Calculated properties

- amorphous HfO2 surface bearing 6.7 OH groups per nm², reaction O-H* + HfCl4 → O-HfCl3* + HCl at a full inhibitor layer of dichlorodimethylsilane (bound by SiMe2Cl2 + H* → SiC2H6Cl* + HCl; 3.3 per nm²), 1.19 nm² supercell: ωB97M-V//r2SCAN+rVV10 (remark: not checked against measurements; one patch of a glass that a learned potential made) transition-state energy referenced to the reactants at infinite separation 1.17 eV, energy barrier with respect to the adsorbed state 1.99 eV, ΔE_TS, inhibited minus uninhibited surface, each at its best site 2.78 eV, reaction energy to the adsorbed products, relative to the separated reactants -0.15 eV, overall reaction energy, separated reactants to separated products 0.10 eV
- clean Cu(111), reaction HfCp2Me2 → HfC11H13* + CH3* (HfCp2Me2 = bis(cyclopentadienyl)dimethylhafnium) at a full inhibitor layer of acetylacetone (enol) (bound by Hacac → C5H7O2* + ½ H2; 2.7 per nm²), less one molecule per cell,, 1.48 nm² supercell: optB88-vdW//r2SCAN+rVV10 (remark: not checked against measurements; a lower path may exist; from a constrained structure, not a true saddle; the inhibitors move aside, over an unknown barrier) transition-state energy referenced to the reactants at infinite separation -0.01 eV, energy barrier with respect to the adsorbed state 1.13 eV, ΔE_TS, inhibited minus uninhibited surface, each at its best site 0.03 eV
- W(110)-(2×1)-O (0.5 ML, threefold hollow sites), reaction Ru(tmm)(CO)3 → Ru(CO)3* + tmm* (Ru(tmm)(CO)3 = tricarbonyl(trimethylenemethane)ruthenium), 1.13 nm² supercell: r2SCAN+rVV10 (remark: this method missed its lab check on barriers; a structure isn't fully relaxed; the saddle covers only part of the step; the saddle may be that of another motion) transition-state energy referenced to the reactants at infinite separation 0.01 eV
- clean Ru(0001), reaction Ru(EtCp)2 → C14H17Ru* + H* (by C-H scission; Ru(EtCp)2 = bis(ethylcyclopentadienyl)ruthenium) at a full inhibitor layer of CF3C2H4SH (bound by CF3C2H4SH → C3H4SF3* + ½ H2; 5.7 per nm²), 1.57 nm² supercell: optB88-vdW//r2SCAN+rVV10 (remark: not checked against measurements; from a constrained structure, not a true saddle) transition-state energy referenced to the reactants at infinite separation 6.49 eV, energy barrier with respect to the adsorbed state 7.24 eV, ΔE_TS, inhibited minus uninhibited surface, each at its best site 8.17 eV